formula  space group  theory  result
trigonal Fr2RbBr3  P-3m1, No. 164  r2SCAN+rVV10 shifted to the HSE06 gap  n⊥c (λ = 589 nm) 1.66; n (E ∥ c, λ = 589 nm) 1.67
tetragonal SrCoI4  I41/amd, No. 141  r2SCAN+U+rVV10  mean Bader charge on strontium atoms 1.57 e; mean Bader charge on cobalt atoms 0.91 e; mean Bader charge on iodine atoms -0.62 e
Mg2Au2Zn  P4/mbm  r2SCAN  mean Bader basin volume V_Bader of Mg 6.1 Å3; mean Bader basin volume V_Bader of Au 30.6 Å3; mean Bader basin volume V_Bader of Zn 18.0 Å3
triclinic Mn2Sb3O5I3  P-1, No. 2  r2SCAN+U+rVV10  shear modulus of elasticity 10.7 GPa; E-modulus 27.4 GPa; transverse contraction ratio 0.28; mass per unit volume 5.19 g cm⁻³; B 18.6 GPa; universal elastic anisotropy (AU) 2.2
h-boron nitride  P63/mmc, No. 194  r2SCAN+rVV10  effective mass of electrons 0.63 m₀
monoclinic Pr4CuBr5  C2/m, No. 12  r2SCAN+rVV10  mean Bader basin volume V_Bader of Pr 23.3 Å3; mean Bader basin volume V_Bader of Cu 30.1 Å3; mean Bader basin volume V_Bader of Br 37.7 Å3
hexagonal Y3AlVS7  P63, No. 173  r2SCAN  principal component of the electric field gradient at the vanadium site -0.81 ×10²¹ V/m²; vanadium electric field gradient (EFG) asymmetry parameter 0.00; absolute value of the nuclear quadrupole coupling constant of vanadium 1.02 MHz; highest nuclear quadrupole resonance frequency of vanadium 0.218 MHz
LiGeBS4  I-4  r2SCAN  ΔHf -0.70 eV/atom
rhombohedral CdInSbSe  R3m, No. 160  HSE06  computed band gap 0.44 eV
cubic YCo4Al  F-43m, No. 216  r2SCAN  absorptive part of the interband relative permittivity at 0.5 eV 112; absorptive part of the interband relative permittivity at 0.75 eV 76; absorptive part of the interband relative permittivity at 1 eV 33; absorptive part of the interband relative permittivity at 1.25 eV 25; absorptive part of the interband relative permittivity at 1.5 eV 23; absorptive part of the interband relative permittivity at 2 eV 23
Tl2PuGeTe4  P2/m  r2SCAN+rVV10  mean Bader charge on thallium atoms 0.45 e; mean Bader charge on plutonium atoms 1.56 e; mean Bader charge on germanium atoms 0.51 e; mean Bader charge on tellurium atoms -0.74 e
trigonal LaYCu2O4  P-3m1, No. 164  r2SCAN  B/G 4.01; longitudinal wave speed cL 5.46 km s⁻¹; transverse wave speed cT 2.36 km s⁻¹; average sound velocity 2.67 km s⁻¹; Debye temperature 311 K; κ_min 0.87 W/m-K
rhombohedral Sc4IrZnGa2  R-3m, No. 166  r2SCAN  density of states at the Fermi energy 0.42 per eV per atom
TlBa2PrCu2O7  P4/mmm  r2SCAN+U  nearest-neighbour bond length d(Cu–O) 1.96 Å; nearest-neighbour bond length d(Tl–O) 2.07 Å; nearest-neighbour bond length d(Pr–O) 2.49 Å; nearest-neighbour bond length d(Ba–O) 2.58 Å
cubic PtIn6Ge2O9  Fm-3m, No. 225  r2SCAN  incompressibility 140 GPa
Ti4Mn  I4/m  r2SCAN  11 component of the elastic stiffness tensor in Voigt notation 187 GPa; 12 component of the elastic stiffness tensor in Voigt notation 111 GPa; 13 component of the elastic stiffness tensor in Voigt notation 79.2 GPa; 33 component of the elastic stiffness tensor in Voigt notation 271 GPa; 44 component of the elastic stiffness tensor in Voigt notation 42.1 GPa; 66 component of the elastic stiffness tensor in Voigt notation 56.1 GPa
K4AgCl6  P4/mnc  r2SCAN+rVV10  average volume per atom 26.5 Å³/atom
orthorhombic Zr4AuGa3  Pmm2, No. 25  r2SCAN  R at λ = 450 nm 41 %; R at λ = 550 nm 42 %; R at λ = 633 nm 48 %; R at λ = 650 nm 49 %
monoclinic Ba2AgAl2  C2/c, No. 15  r2SCAN  44 component of the elastic stiffness tensor in Voigt notation 6.6 GPa; 55 component of the elastic stiffness tensor in Voigt notation 19.6 GPa; 66 component of the elastic stiffness tensor in Voigt notation 15.4 GPa; 15 component of the elastic stiffness tensor in Voigt notation 9.9 GPa; 25 component of the elastic stiffness tensor in Voigt notation 9.9 GPa; 35 component of the elastic stiffness tensor in Voigt notation -14.8 GPa
orthorhombic Ca2NiRh2  Immm, No. 71  r2SCAN  ΔHf -0.31 eV/atom
orthorhombic Tl2(BF4)F4  C222, No. 21  r2SCAN  computed band gap 0.00 eV
tetragonal CaRhPtGa2  P4/nmm, No. 129  r2SCAN  mean Bader charge on calcium atoms 1.46 e; mean Bader charge on rhodium atoms -0.84 e; mean Bader charge on platinum atoms -1.48 e; mean Bader charge on gallium atoms 0.43 e
ScCoCuAl  F-43m  r2SCAN  R at λ = 450 nm 41 %; R at λ = 550 nm 48 %; R at λ = 633 nm 55 %; R at λ = 650 nm 54 %
rhombohedral Rb2AlTe3O12  R-3m, No. 166  r2SCAN  computed fundamental gap including spin–orbit effects 0.00 eV
triclinic C24H18N6  P-1, No. 2  r2SCAN+rVV10  nearest-neighbour bond length d(H–N) 1.02 Å; nearest-neighbour bond length d(C–H) 1.08 Å; nearest-neighbour bond length d(C–N) 1.17 Å; dNN(C–C) 1.36 Å
C15H13AgN8O3  P-1  r2SCAN+rVV10  effective mass of electrons 5.30 m₀
MoCr4Al  F-43m  r2SCAN  real dielectric function ε1(633 nm) 2.4; imaginary permittivity ε″ at 633 nm 35
tetragonal Mg3NbPt4  P4/mmm, No. 123  r2SCAN  real dielectric function ε1(633 nm) -8.5; imaginary permittivity ε″ at 633 nm 18
orthorhombic TbPdGe2  Immm, No. 71  r2SCAN  5d-projected local density of states at the Fermi level per eV per terbium atom 0.48; 4d-projected local density of states at the Fermi level per eV per palladium atom 0.19; 4s-projected local density of states at the Fermi level per eV per germanium atom 0.039; 4p-projected local density of states at the Fermi level per eV per germanium atom 0.25
hexagonal LaMn2Al9  P6/mmm, No. 191  r2SCAN  mean Bader charge on lanthanum atoms 1.44 e; mean Bader charge on manganese atoms -4.50 e; mean Bader charge on aluminum atoms 0.84 e
tetragonal Sc3AgGa2  P4/mmm, No. 123  r2SCAN  Ga 4p electron count per atom (filled states) 2.5; mean energy of the filled gallium 4p states measured from the Fermi level -2.59 eV
tetragonal Rh5PdGa4  P4/mmm, No. 123  r2SCAN  width of the energy range where the principal components of Re ε differ in sign 0.00 eV; average imaginary part of the interband relative permittivity (800–2500 nm) 37